single W adatom on Pt-substituted Al(111) (Pt in 1/4 of the top layer) | r2SCAN+rVV10 (remark: not checked against measurements; the adatom is metastable, as it's lower once it enters or rearranges the surface; it may sink or react before it hops; a lower route may have been missed; the added element's arrangement is assumed) | exchange diffusion barrier with a surface atom 0.130 eV